Computed values

At the r2SCAN with a full core hole level, an O atom (neighbours Zn at 1.94 Å (which has 3 O), Zn at 2.06 Å (3 O), In at 2.20 Å (5 O), In at 2.21 Å (5 O); 2.78 Å from the defect) at an O vacancy (charge +2; the missing O was bonded to 1 In and 3 Zn; nearest metals In at 2.0 Å, Zn at 2.0 Å, Zn at 2.3 Å, Zn at 3.1 Å and Zn at 3.2 Å) in low-density amorphous structure of InGaZnO4 at 4.75 grams per cubic centimetre (1 eV broadening, energy scale calibrated to ZnO's measured peak) (remark: not checked against measurements; a learned potential made the glass) shows a peak absorption cross section at the oxygen K edge (1st peak out of 3) of 1.09 Mb, an oxygen K-edge photoabsorption cross section at peak 2 of 3 of 0.88 Mb and an oxygen K-edge X-ray absorption cross section at peak 3 of 3 of 0.41 Mb.